{"compound": "HfVO4", "space_group": "Pc", "system": "+0.75% biaxial strain in the (010) plane", "method": "PBEsol", "longest distance from Hf to its first shell of neighbours [Å]": 2.261, "strain normal to the (010) plane [%]": -0.840}
{"compound": "ordered Hf0.5Zr0.5S2", "space_group": "P2/m", "system": "+1% biaxial strain in the (100) plane", "method": "PBE+D3(BJ)", "longest distance from Hf to its first shell of neighbours [Å]": 2.550, "strain normal to the (100) plane [%]": -0.403}
{"compound": "ordered Hf0.5Zr0.5O2", "space_group": "Cmmm", "system": "+3% uniaxial strain along [100]", "method": "PBEsol", "longest distance from Hf to its first shell of neighbours [Å]": 2.131, "mean transverse strain [%]": -0.378}
{"compound": "HfTiSi4", "space_group": "Amm2", "system": "-1% uniaxial strain along [100]", "method": "PBEsol", "longest distance from Hf to its first shell of neighbours [Å]": 2.977, "mean transverse strain [%]": 0.295}
{"compound": "Ba3HfTi2O9", "space_group": "Amm2", "system": "-1% uniaxial strain along [001]", "method": "PBE", "longest distance from Hf to its first shell of neighbours [Å]": 2.143, "mean transverse strain [%]": 0.145}
{"compound": "Na3HfF8", "space_group": "Cmcm", "method": "PBE", "longest distance from Hf to its first shell of neighbours [Å]": 2.020}
{"compound": "HfTiN", "space_group": "Pmn21", "system": "-1.2% biaxial strain in the (010) plane", "method": "PBEsol", "longest distance from Hf to its first shell of neighbours [Å]": 2.210, "strain normal to the (010) plane [%]": 1.302}
{"compound": "Hf2Ti3N5", "space_group": "Immm", "method": "PBEsol", "longest distance from Hf to its first shell of neighbours [Å]": 2.239}
{"compound": "Hf3Zr2N5", "space_group": "C2/m", "system": "-2.4% uniaxial strain along [001]", "method": "PBE", "longest distance from Hf to its first shell of neighbours [Å]": 2.288, "mean transverse strain [%]": 0.545}
{"compound": "Hf3ScTi4Si8", "space_group": "Pm", "system": "+2.4% biaxial strain in the (001) plane", "method": "PBEsol", "longest distance from Hf to its first shell of neighbours [Å]": 2.878, "strain normal to the (001) plane [%]": -1.264}
{"compound": "HfSn2SiO8", "space_group": "Pmmm", "system": "+2% biaxial strain in the (001) plane", "method": "r2SCAN", "longest distance from Hf to its first shell of neighbours [Å]": 2.043, "strain normal to the (001) plane [%]": -0.648}
{"compound": "Hf2SnGeO8", "space_group": "Immm", "system": "+1.2% uniaxial strain along [100]", "method": "PBEsol", "longest distance from Hf to its first shell of neighbours [Å]": 2.082, "mean transverse strain [%]": -0.393}
{"compound": "ordered Hf0.25Zr0.75N", "space_group": "C2/m", "system": "+2.4% uniaxial strain along [100]", "method": "PBEsol", "longest distance from Hf to its first shell of neighbours [Å]": 2.285, "mean transverse strain [%]": -0.680}
{"compound": "HfZrTi2O8", "space_group": "C222", "system": "+3% uniaxial strain along [010]", "method": "r2SCAN", "longest distance from Hf to its first shell of neighbours [Å]": 2.176, "mean transverse strain [%]": -0.930}
{"compound": "ordered Hf0.75Zr0.25S1.5Se0.5", "space_group": "Cm", "system": "-1.2% biaxial strain in the (100) plane", "method": "PBE+D3(BJ)", "longest distance from Hf to its first shell of neighbours [Å]": 2.647, "strain normal to the (100) plane [%]": 0.454}
{"compound": "GeHfO4", "space_group": "Cmmm", "method": "PBE", "longest distance from Hf to its first shell of neighbours [Å]": 2.122}
{"compound": "KBiHf2O6", "space_group": "Amm2", "system": "+0.75% biaxial strain in the (100) plane", "method": "PBEsol", "longest distance from Hf to its first shell of neighbours [Å]": 2.161, "strain normal to the (100) plane [%]": -0.424}